DFT results

| Formula | Case | Method | Remark | Result |
|---|---|---|---|---|
| clean (110) facet of Mo | reaction MoO2Cl2 → MoO2Cl* + Cl* at a full inhibitor layer of benzaldehyde (bound by benzaldehyde → C7H5O* + ½ H2; 2.0 per nm²), less one molecule per cell,, 1.54 nm² of surface per supercell | r²SCAN+rVV10 | not checked against measurements | reaction energy (from the separated reactants to the adsorbed products) -4.99 eV |
| Cu2O(100) with 5.6 bridging OH per nm² (a model of copper's native oxide) | reaction O-H* + MoCl5 → O-MoCl4* + HCl at a full inhibitor layer of butanethiol (bound by BuSH + OH* → C4H9S* + H2O; 5.6 per nm²), less one molecule per cell,, 1.43 nm² cell | HSE06-D3(BJ)//r²SCAN+rVV10 | not checked against measurements | reaction energy (from the separated reactants to the separated products) -0.91 eV |
| native oxide of Co metal (wurtzite CoO(0001) model, 5.7 bridging OH groups per nm²) | reaction C5H7O2* + H2 → Hacac + H* at a full inhibitor layer of acetylacetone (enol) (bound by Hacac + OH* → C5H7O2* + H2O; 2.8 per nm²), 1.40 nm² of surface per supercell | rev-vdW-DF2//r²SCAN+rVV10 | r2SCAN+rVV10 missed its lab check on layers' densities and losses; this method nearly closes the oxide's gap | reaction energy (from the separated reactants to the adsorbed products) 0.84 eV; reaction energy (from the separated reactants to the separated products) 1.40 eV; reaction energy (from the separated reactants to the separated products, with the surface annealed) 1.10 eV; desorption energy of the gaseous product 0.56 eV |
| the reaction Rh(CH2CHCH2)2* + H* → Rh(CH2CHCH2)* + CH3CHCH2* on Si-terminated MnP-type RhSi(011) (axes b < a < c) | - | rev-vdW-DF2 | this method puts whole depositions too far uphill | reaction energy (each species adsorbed separately) -0.46 eV |
| the reaction Ni(tmeda)Cl2* + AlH(CH3)2* → Ni(tmeda)Cl* + AlH(CH3)2Cl* on Al/Ni-terminated NiAl(110) | tmeda: tetramethylethylenediamine | r²SCAN+rVV10//rev-vdW-DF2 | this method puts whole depositions too far uphill | reaction energy (each species adsorbed separately) 0.00 eV |
| elementary step CNCO* + * → CN* + CO* on Co(0001) | - | RPBE//rev-vdW-DF2 | not checked against measurements | reaction energy (each species adsorbed separately) -0.66 eV |
| SiClCH3(ads) → CH3(ads) + SiCl(ads) on hexagonal MoSi2(10-11) (Si termination) | - | RPBE//rev-vdW-DF2 | not checked against measurements | reaction energy (each species adsorbed separately) -0.21 eV |
| reaction Ti(cyclo[CCHCHCHCH])Cl3* → TiCl3* + cyclo[CCHCHCHCH]* on Al-terminated γ-TiAl(110) | - | RPBE//rev-vdW-DF2 | this method puts whole depositions too far uphill; may include the slab's own magnetism | reaction energy (each species adsorbed separately) 0.57 eV |
| the reaction CHC(CH)NCH* → CHCCH* + HCN* on Si-terminated CoSi2(111) | - | rev-vdW-DF2 | not checked against measurements | reaction energy (each species adsorbed separately) 0.17 eV |
| the reaction cyclo[C(CHC)CH(O)CHCHCHCH]* → cyclo[C(CHC)CH(O)CHCCHCH]* + H* on Ru(10-11) | - | rev-vdW-DF2 | not checked against measurements | reaction energy (each species adsorbed separately) -0.06 eV |
| surface reaction CpH_ads → Cp_ads + H_ads on Mo$_3$Si(110) with Si termination | - | rev-vdW-DF2 | not checked against measurements | reaction energy (each species adsorbed separately) 0.40 eV |
| elementary step Ti(NH3)I3* → TiI3* + NH3* on TiN(100) with mixed N/Ti termination | - | optB88-vdW//rev-vdW-DF2 | this method puts whole depositions too far uphill | reaction energy (each species adsorbed separately) 0.24 eV |
| reaction Cu(hfac)(vtms)* → Cu(hfac)* + vtms* on Al-terminated θ-CuAl2(001) | hfac: hexafluoroacetylacetonate, vtms: vinyltrimethylsilane, SiC5H12 | r²SCAN+rVV10//rev-vdW-DF2 | this method puts whole depositions too far uphill | reaction energy (each species adsorbed separately) -1.22 eV |
| surface reaction Mo(NH)Cl3(ads) → Mo(HCl)NCl2(ads) on Mo/N-terminated β-Mo2N(001) | - | RPBE//rev-vdW-DF2 | this method puts whole depositions too far uphill; the program warned about an electronic state; a bond is so stretched that an adsorbate may be little more than its pieces | reaction energy (each species adsorbed separately) 1.95 eV |
| the reaction N(CH3)3* → CH3N(CH2)CH3* + H* on Al/Rh-terminated RhAl(110) | - | r²SCAN+rVV10//rev-vdW-DF2 | not checked against measurements | reaction energy (each species adsorbed separately) -0.11 eV |
| methylated a-SiO$_2$ representing SiOCH, with surface densities of 2.8 nm⁻² for Si-CH$_3$ and 1.4 nm⁻² for OH | reaction [C4H12NSi]* + Ru(PhEt)(Et-chd) → [C4H12NSi]Ru(PhEt)* + Et-chd (Ru(PhEt)(Et-chd) = (1-ethyl-1,4-cyclohexadiene)(ethylbenzene)ruthenium) at a full inhibitor layer of bis(dimethylamino)dimethylsilane (bound by SiMe2(NMe2)2 + H* → SiC4H12N* + C2H7N; 0.7 per nm²), 1.45 nm² of surface per supercell | HSE06-D3(BJ)//r²SCAN+rVV10 | not checked against measurements; one patch of a glass that a learned potential made; other bonds change too; the slab may have a lower form | reaction energy (from the separated reactants to the separated products) 1.72 eV |